Task: estimate the r2SCAN result for a free-standing 2.9 nm thick (110) film of Mo in Im-3m (13 atomic layers, with 7.1 H atoms/nm² adsorbed in an ordered layer on the top face, 300 K, current along [1-1-1], by projection on atomic spheres).
Answer: G_surf/G_total (ballistic, surface states having over 75% of their weight within 5 Å of the surface) 12 %

Q: What does LAK on r²SCAN geometries give for an O atom (bonded to 1 In, 1 Ga and 1 Zn; to 2 In, 1 Ga and 1 Zn without the defect; 2.70 Å from the defect) at an O vacancy holding one H (charge -1; as H on metal; the missing O was bonded to 2 In and 2 Zn; nearest metals In at 2.1 Å, Zn at 2.2 Å, Zn at 2.3 Å, In at 2.4 Å and In at 2.8 Å) in amorphous InGaZnO_x (In/Ga/Zn molar ratio 4/2/3) (remark: such values missed their lab check; a learned potential made the glass; it may ionize in a larger cell; metals trap two of the electrons, and in HSE06 such forms are almost never as stable as charge +1)?
A: The nuclear quadrupole coupling constant C_Q of ¹⁷O is 4.67 MHz.

Task: estimate the HSE06 ΔSCF on r²SCAN+rVV10 geometries result for a C atom (in C16H36MgN4; bonded to H, N and 2 C; one of 4 alike) of reacted bis(N,N'-diisopropylacetamidinato)magnesium (turned into C16H36MgN4 (with H2 from the slab, on O)) on α-cristobalite SiO₂(101) slab with single (Q3) silanols at a coverage of 4.9 nm⁻² (coverage 0.61 per nm²) (remark: not checked against measurements; other products may be lower).
Answer: core-level C 1s binding-energy shift (relative to C bonded to H, N and 2 C in gaseous Mg(iPr-amd)2) 1.05 eV

Task: estimate the r2SCAN result for wurtzite AlN with In on 16.7% of the cation sites, with the dopants filling adjacent basal planes in turn (stress-free, Al40In8N48 cell) (remark: the same calculation in r2SCAN+rVV10 missed its lab check).
Answer: kt2 (electromechanical coupling) 4.8 %

Task: estimate the harmonic transition-state theory on optB88-vdW//rev-vdW-DF2 result for the reaction MoOCl4* → MoCl4* + O* on Si-terminated tetragonal MoSi2(112) precovered with 19.4 Mo per nm² (1.24 nm² cell) (remark: the same calculation in rev-vdW-DF2 missed its lab check on clean surfaces' barriers; the barrier may be far too high, as the path may not begin at the reactant's lowest pose; the surface itself rearranges; the layer rearranges into a lower form than its reference; only an estimate, as no saddle converged; may be too fast, as any rise to the separated fragments isn't counted).
Answer: log10 of the reactive uptake coefficient per gas-surface collision at T = 300 °C 0.0

Task: estimate the PBEsol + Boltzmann transport with a constant mean free path result for YRu3B2 in P6/mmm (r2SCAN structure) (remark: the same calculation in r2SCAN missed its lab check).
Answer: apparent carrier concentration from the magnitude of the mean Hall coefficient at 295 K 20.2 ×10²² cm⁻³ and Hall mobility per nanometre of carrier mean free path (T = 295 K) 0.272 cm²/Vs

Task: estimate the LAK result for fluorite-type PtGa2 in Fm-3m (r2SCAN structure).
Answer: average Fermi velocity 12.1 ×10⁵ m/s

Q: What does RPBE on r²SCAN+rVV10 geometries give for one Ta atom on free-standing monolayer 1H-MoS2 with two neighbouring empty S columns (remark: the same calculation in r2SCAN+rVV10 missed its lab check)?
A: The saddle-point energy for passing through, measured from the free-atom limit is -4.53 eV and the saddle-point energy for permeation through the sheet, relative to an adatom on the pristine sheet is -2.22 eV.

Task: estimate the r2SCAN result for interstitial O in amorphous In-Ga-Zn oxide (In:Ga:Zn = 2:1:2) (charge 0, as a peroxide ion, with O bonded to Ga at 1.88 Å, Zn at 2.01 Å, and O bonded to In at 2.12 Å, Zn at 2.16 Å, In at 2.50 Å) (remark: a learned potential made the glass).
Answer: internuclear separation of the bonded O–O pair 1.477 angstrom, ω_max of the defect (harmonic, host fixed) 891 cm⁻¹ and mean QTAIM charge of those O atoms -0.71 e

Q: What does r²SCAN+rVV10 give for the band of the Si-H stretch of SiH bonded to three Si (2 modes per cell) at the reacting site before the step SiH2Cl2(g) → SiH2Cl* + Cl* (at two bonded surface atoms (bare Si and bare Si)) on otherwise H-covered Si(110) (1.3 nm² cell)?
A: The harmonic vibrational frequency of the band's lowest mode is 2140 cm⁻¹ and the highest harmonic normal-mode frequency within the band is 2155 cm⁻¹.

Task: estimate the rev-vdW-DF2//r²SCAN+rVV10 result for the reaction RuCl2(CO)* → RuCl2(CO)(g) at the added Ru atom (originally bonded to 3 Ru) on Ru(0001) (one adatom) (1.57 nm² cell) (remark: not checked against measurements; a state may be metastable; another spin state is close in energy).
Answer: etch product desorption energy 4.51 eV

Q: What does r2SCAN give for a Zn atom (bonded to 4 O; 2.76 Å from the defect) at an O vacancy holding two H (charge 0; as two H on metals; the missing O was bonded to 1 Ga and 3 Zn; nearest metals Ga at 1.9 Å, Zn at 2.0 Å, Zn at 2.0 Å, Zn at 2.3 Å and Ga at 3.4 Å) in amorphous InGaZnO_x (In/Ga/Zn molar ratio 1/3/6) (remark: not checked against measurements; a learned potential made the glass; with the core hole its sign may differ)?
A: The initial-state Zn 1s core-level shift (CLS) from the mean Zn binding energy in the defect-free film is 0.44 eV and the Zn 1s binding energy shift without final-state effects, relative to the same atom in the absence of the defect is 0.15 eV.